Simulation summary

* P6/mmm NbB2(10-11) on P-4m2 HgCdTe2(100) [zincblende (110)]: r2SCAN+rVV10 with HSE06 band edges (remark: this method failed a lab check: a barrier's change between two metals on one substrate) Schottky barrier height for electrons -0.361 eV, Schottky barrier height for holes 0.794 eV
* face-centered cubic aluminum (111)/rhombohedral aluminum fluoride (01-12) contact, lattice match 4: r2SCAN+rVV10 with HSE06 band edges (remark: this method failed a lab check: a barrier's change between two metals on one substrate) Schottky barrier height for electrons 2.34 eV, Schottky barrier height for holes 8.41 eV
* cubic lanthanum monosulfide (100)/tetragonal copper tungsten sulfide (001) contact, lattice match 2: r2SCAN+rVV10 with HSE06 band edges (remark: this method failed a lab check: a barrier's change between two metals on one substrate) Schottky barrier height for electrons 0.369 eV, Schottky barrier height for holes 1.93 eV
* face-centered cubic aluminum (100)/orthorhombic AgCu2PS4 (110) contact, lattice match 3: r2SCAN+rVV10 with HSE06 band edges (remark: this method failed a lab check: a barrier's change between two metals on one substrate) Schottky barrier height for electrons 1.40 eV, Schottky barrier height for holes 1.09 eV
* titanium aluminide (101)/TiO2-terminated strontium titanate (001) interface: r2SCAN+rVV10 with HSE06 band edges Schottky barrier height for electrons 0.0452 eV
* hexagonal magnesium (10-11)/rhombohedral barium hexafluorostannate (01-12) contact: r2SCAN+rVV10 with HSE06 band edges (remark: this method failed a lab check: a barrier's change between two metals on one substrate) Schottky barrier height for electrons 0.260 eV, Schottky barrier height for holes 7.49 eV
* Pm-3m TbHg(111) on P4/nmm NaMgAs(001): r2SCAN+rVV10 with HSE06 band edges (remark: this method failed a lab check: a barrier's change between two metals on one substrate; 4f levels left out) Schottky barrier height for electrons 0.0208 eV, Schottky barrier height for holes 1.73 eV
* orthorhombic nickel germanide (001)/yellow thallium iodide (010) contact: r2SCAN+rVV10 with HSE06 band edges (remark: this method failed a lab check: a barrier's change between two metals on one substrate) Schottky barrier height for electrons 0.794 eV, Schottky barrier height for holes 1.46 eV
* hexagonal strontium (10-11)/monoclinic magnesium molybdate (110) contact: r2SCAN+rVV10 with HSE06 band edges (remark: this method failed a lab check: a barrier's change between two metals on one substrate) Schottky barrier height for electrons 0.564 eV, Schottky barrier height for holes 4.55 eV
* orthorhombic titanium monosilicide (001)/tetragonal Ba2ZrO4 (110) contact: r2SCAN+rVV10 with HSE06 band edges (remark: this method failed a lab check: a barrier's change between two metals on one substrate) Schottky barrier height for electrons 0.668 eV, Schottky barrier height for holes 3.94 eV
* face-centered cubic aluminum (100)/cubic TiPtGe (100) contact: r2SCAN+rVV10 with HSE06 band edges (remark: this method failed a lab check: a barrier's change between two metals on one substrate) Schottky barrier height for electrons 0.918 eV, Schottky barrier height for holes 0.586 eV
* cubic TaIr3 (111)/hexagonal scandium oxysulfide (0001) contact: r2SCAN+rVV10 with HSE06 band edges (remark: this method failed a lab check: a barrier's change between two metals on one substrate) Schottky barrier height for electrons 1.21 eV, Schottky barrier height for holes 2.03 eV